## Ag7In (space group Fm-3m), Mg substituting for In, 1 in 4
r²SCAN results
density of states within about 0.4 eV of the Fermi energy: 0.252 states/eV per atom

## Pu₂Ir₃Rh₃B₄ (space group P6/mmm), neutral point defect Ir_{Rh}, 24-atom cell
v2-sregTM results
density of states within about 0.4 eV of the Fermi energy: 0.757 states/eV per atom
spin polarization near E_F: 66.86 %
net magnetic moment of the simulation cell (spin only): 20.93 μ_B
largest atomic spin magnetic moment: 5.245 μ_B

## VPd14Al (space group P4/mmm)
LDA results
density of states within about 0.4 eV of the Fermi energy: 1.141 states/eV per atom

## Pd₃Sb₂S₂ (space group I2₁3), neutral point defect Sb_{S}, 28-atom cell
HSE results
density of states within about 0.4 eV of the Fermi energy: 0.263 states/eV per atom

## La2AlGe2 (space group P4/mbm)
HISS results
density of states within about 0.4 eV of the Fermi energy: 0.390 states/eV per atom

## YbPdTl (space group P31m), point defect Zn_{Tl}, 1 in 9
HSE results
remark: doubtful
density of states within about 0.4 eV of the Fermi energy: 0.401 states/eV per atom

## Zr₅Ti₃N₄ (space group Pmm2), neutral point defect Oᵢ, 36-atom cell
r²SCAN results
density of states within about 0.4 eV of the Fermi energy: 0.472 states/eV per atom

## RhPd₃Te₆ (space group R3), point defect Br_{Te} (site 2 of 2), 1 in 18
MS-PBEl results
density of states within about 0.4 eV of the Fermi energy: 0.503 states/eV per atom

## Au₆In (space group P4/mmm), point defect Ga_{In}, 1 in 4
GGA-PBEsol results
remark: doubtful
density of states within about 0.4 eV of the Fermi energy: 0.314 states/eV per atom

## Ge₃C₂ (space group I4̄m2), point defect In_{Ge} (site 1 of 4), 8.33% In
GFN1-xTB (tight binding) results
density of states within about 0.4 eV of the Fermi energy: 0.100 states/eV per atom

## Ni₃CuO (space group Pm3̄m)
HSE results
density of states within about 0.4 eV of the Fermi energy: 0.454 states/eV per atom

## CaLa3Se4 (space group Pm-3m), neutral La-on-Ca antisite, 32-atom cell
GGA-PBEsol results
density of states within about 0.4 eV of the Fermi energy: 0.539 states/eV per atom

## La2Cr2C3 (space group C2/m), neutral H interstitial, 28-atom cell
r²SCAN results
density of states within about 0.4 eV of the Fermi energy: 0.638 states/eV per atom

## Ba₂Ni₂Si₃Ge (space group Pm)
N12 results
density of states within about 0.4 eV of the Fermi energy: 0.597 states/eV per atom

## Co₂AgZn₉ (space group P4/mmm), neutral point defect Co_{Zn} (site 1 of 4), 48-atom cell
GGA-PBEsol results
density of states within about 0.4 eV of the Fermi energy: 0.513 states/eV per atom
spin polarization near E_F: -3.93 %
net magnetic moment of the simulation cell (spin only): 0.468 μ_B
largest atomic spin magnetic moment: 0.450 μ_B

## CdO (space group Fm3̄m), point defect Lu_{Cd}, 25% Lu
rMS-RPBEl results
density of states within about 0.4 eV of the Fermi energy: 0.102 states/eV per atom

## Nb4WCr3N4 (space group P4mm)
HSE results
density of states within about 0.4 eV of the Fermi energy: 0.276 states/eV per atom

## Mn₂FePt₃Ni₆ (space group P4/mmm), point defect Ge_{Ni} (next to 4 Mn, 4 Ni and 4 Pt), 1 in 24
GGA-PBEsol results
density of states within about 0.4 eV of the Fermi energy: 0.856 states/eV per atom
spin polarization near E_F: -8.45 %
largest atomic spin magnetic moment: 3.402 μ_B

## ScNi₈P₂ (space group C2/m)
vdW-DF-cx results
density of states within about 0.4 eV of the Fermi energy: 0.836 states/eV per atom

## TiPtSeSTe₂ (space group P1)
TM results
density of states within about 0.4 eV of the Fermi energy: 0.263 states/eV per atom

## RhCo₃ (space group P6₃/mmc), neutral point defect Cᵢ, 24-atom cell
r²SCAN+rVV10 results
density of states within about 0.4 eV of the Fermi energy: 0.765 states/eV per atom
spin polarization near E_F: -58.57 %
largest atomic spin magnetic moment: 2.028 μ_B

## WP₂ (space group Cmc2₁), point defect Cu_{W}, 1 in 12
GGA-PBEsol results
density of states within about 0.4 eV of the Fermi energy: 0.210 states/eV per atom

## TaNi6Al (space group P4/mmm)
GGA-PBEsol results
density of states within about 0.4 eV of the Fermi energy: 0.343 states/eV per atom

## LaRh₂NiGa₄ (space group R3̄m), neutral point defect Ga_{Ni}, 32-atom cell
HSE results
density of states within about 0.4 eV of the Fermi energy: 0.394 states/eV per atom